low-density a-InGaZnO4 (ρ = 4.75 g/cm³), O atom (bonded to 3 In at 2.07 to 2.14 Å), melt-quench model no. 2, without defects by LAK on r2SCAN geometries (remark: such values missed their lab check; a learned potential made the glass; the sign means little, as η is near 1) => ¹⁷O C_Q -3.35 MHz
clean InP(001)-(2×4) with surface heterodimers, reaction CBr4(g) → CBr3* + Br* (dissociative adsorption; CBr3 goes to the In atom and Br to the P atom) at the two atoms of one dimer (bare In and bare P), in-plane supercell area 2.77 nm² by transition-state theory on rev-vdW-DF2//r2SCAN+rVV10 (remark: r2SCAN+rVV10 missed its lab check on barriers) => log10 of the reaction rate per free site in s⁻¹ from the gas at 1 Torr and 400 °C 1.2, log10 of the reaction rate per free site in s⁻¹ from the gas at 1 Torr and 550 °C 1.3, log10 of the reaction rate per free site in s⁻¹ from the gas at 1 Torr and 700 °C 1.3, base-10 logarithm of the rate constant (s⁻¹) at 400 °C, with the adsorbed state as the initial state 8.0, base-10 logarithm of the rate constant (s⁻¹) at 550 °C, with the adsorbed state as the initial state 8.8, base-10 logarithm of the rate constant (s⁻¹) at 700 °C, with the adsorbed state as the initial state 9.3
MgO [Fm-3m], Fe on Mg's site, in its lowest form at each charge by DD-r2SCAN (remark: the supercell may bias an open shell's anisotropy; not checked against measurements) => biaxial strain coefficient of the defect formation energy ((001) plane, tensile positive), lowest value over all orientations, charge state 0 -57 meV/%, maximum dE_f/dε over defect orientations for biaxial tensile strain in the (001) plane, charge state 0 -22 meV/%, minimum ∂E_form/∂ε over orientations, uniaxial tension along [110] with lateral relaxation, charge state 0 -27 meV/%, dE_f/dε for uniaxial stress ∥ [110] (ε > 0 in tension, q = 0, max. over orientations) -10 meV/%
α-cristobalite SiO2(101) surface with 4.9 single silanol groups per nm², C atom (in C8H19MoN2; bonded to 3 H and C; one of 6 alike) of the adsorbed product of the step O-Mo(NtBu)2(NMe2)* → O-MoH(NtBu)2* + MeN=CH2 (earlier: Mo(NtBu)2(NMe2)2 binds at O-H and loses NMe2 as HNMe2), θ = 0.61 nm⁻² by r2SCAN on r2SCAN+rVV10 geometries (remark: the product may have lower forms) => Bader charge on C in the ground state 0.05 e, Bader charge on core-ionised C, counting the hole's positive charge -1.08 e, Bader electron gain ΔN of the adsorbate in response to core ionization (overestimates the transferred charge) 0.09, range of initial-state C 1s core-level shifts among like atoms (max − min) 0.36 eV
single ruthenium atom on the (111) face of rhodium by r2SCAN+rVV10 (remark: this method missed its lab check on metal adatoms; functionals disagree on its spin; the slab's magnetism may be an artefact) => adsorption energy referenced to the isolated gas-phase atom (negative if bound) -4.591 eV
clean Si(111)-2×2 with adatoms, band of the Si-H stretch of SiH bonded to three Si (one mode per cell) at the reacting site after the step GeH4(g) → GeH3* + H* (at an adatom and the nearest rest atom (bare Si and bare Si)), 1.5 nm² cell by PBEsol (remark: not checked against measurements; the product may have lower forms; rough, from few k-points) => IR intensity per cell summed over both in-plane directions 1.2 km/mol
beta-MoSi2 [P6222], Bi on Si's site by DD-RSH-CAM (remark: a further charge may be stable; this method missed its lab check) => highest stable charge q 1 e, lowest stable defect charge state 0.00 e
Ru(0001) surface with a (2×2) quarter-monolayer oxygen overlayer at hcp sites and 15.9 subsequently adsorbed fluorine atoms per nm², 1.01 nm² slab cell by r2SCAN+rVV10 (remark: a rebuilt layer, which a real surface needn't reach) => number of severed backbonds in the slab cell 18
the reaction MoCp(CO)(NO)* → MoCp(CO)* + NO* on Mo(111) by rev-vdW-DF2 (remark: this method puts whole depositions too far uphill) => reaction energy for separately adsorbed reactants and products 0.00 eV
the reaction CH3CH(CH3)OH* → CH3CH(CH3)O* + H* on Al-terminated Al3Ti(110) by r2SCAN+rVV10//rev-vdW-DF2 (remark: not checked against measurements) => reaction energy for separately adsorbed reactants and products -0.88 eV
neutral Sc atom interacting with a neutral Os atom in vacuum, most stable electronic state found within the spin-unrestricted approach by scalar-relativistic ωB97M-V (remark: unlike r2SCAN's) => number of spin-up minus spin-down electrons with the atoms 0.3 Å apart 1
the gas-phase reaction Ta(CH3)3Cl2 → Ta(CH2)(CH3)Cl2 + CH4 by PBE0-D3(BJ) (remark: the same calculation in ωB97M-V missed its lab check on main-group barriers) => activation enthalpy at 298 K (one step) 153.9 kJ mol⁻¹, ΔS‡ at 298 K and 1 bar for one step 2 J/(mol K)